Co4Cu3Ag [P-6m2, #187] / optB86b-vdW / calculated band gap 0.00 eV
rutile-type silica, (110) surface plane, slab thickness = 8.9 Å / DFT-LDA / ionization energy 8.04 eV; vs experiment: SiO2 (amorphous): ionisation energy 9.4 eV
ordered W0.5Mo0.5S2 [P-6m2, #187], iodine-for-sulfur substitution (IS) (next to 3 W), sublattice concentration 1/16 / rVV10 / substitution energy 2.30 eV
NbMo2 [Fmmm, #69], (100) surface plane, slab thickness = 7.9 Å / DFT-LDA / work function 4.28 eV
L10 iron platinum, (101) surface plane, slab thickness = 4.4 Å / DFT (PBE) (remark: doubtful: it includes the strain energy of another functional's geometry) / surface energy 1.89 J/m2
Sb3AsSe3 [R3m, #160], tin-for-arsenic substitution (SnAs), sublattice concentration 1/4 / r2SCAN meta-GGA / lattice constant a 10.75 Å / lattice constant c 7.031 Å / mean distance from the doped site to its 3 nearest neighbours 2.634 Å / change in volume per atom -1.084 %
ScPd5I2 [I4/mmm, #139], atomically thin sheet, 2-layer slab / DFT-LDA / calculated band gap 0.00 eV
rutile SnO2 [P42/mnm], (100) surface, 4.8 Å film / r2SCAN meta-GGA / ionization energy 8.41 eV; vs experiment: SnO2 (P42/mnm): ionisation energy 8.6 eV